Simulation summary

Q: What does HSE06 give for the Sc_Mg–F_O center in MgO (magnesium oxide) [Fm-3m, No. 225] (charge +1, spin 1/2, about C2v symmetry, nucleus: Mg with 6 O at 2.10 to 2.13 Å, 2.97 Å from the atom with the most spin, mean of 2 alike) (remark: the isotropic part lacks core polarization)?
A: The ²⁵Mg HFC principal component A_ii (smallest in magnitude) is 0.16 MHz, the ²⁵Mg A-tensor eigenvalue ranked second by absolute value is 0.79 MHz and the magnesium-25 hyperfine interaction along the principal axis of strongest coupling is 0.80 MHz.

Q: What does HSE06 give for the Sn_C–Mg_C center in diamond (carbon) (charge +1, spin 1/2, about Cs symmetry, nucleus: Mg with 9 C at 1.83 to 2.07 Å and 1 Sn at 2.26 Å, part of the defect, 3.71 Å from the atom with the most spin) (remark: the isotropic part lacks core polarization)?
A: The ²⁵Mg HFC principal component A_ii (smallest in magnitude) is -0.87 MHz, the ²⁵Mg A-tensor eigenvalue ranked second by absolute value is 2.98 MHz and the magnesium-25 hyperfine interaction along the principal axis of strongest coupling is 3.20 MHz.

Task: estimate the HSE06 result for the Si_C–Mg_Si center in 4H-silicon carbide (4H polytype, charge +1, spin 1/2, on the hexagonal site of Si and the quasi-cubic site of C, about Cs symmetry, nucleus: Mg with 6 C at 1.97 to 2.59 Å and 5 Si at 2.32 to 2.54 Å, part of the defect, 2.46 Å from the atom with the most spin) (remark: this charge is never the stable one; the isotropic part lacks core polarization).
Answer: ²⁵Mg HFC principal component A_ii (smallest in magnitude) 0.46 MHz, ²⁵Mg A-tensor eigenvalue ranked second by absolute value 1.20 MHz and magnesium-25 hyperfine interaction along the principal axis of strongest coupling 1.41 MHz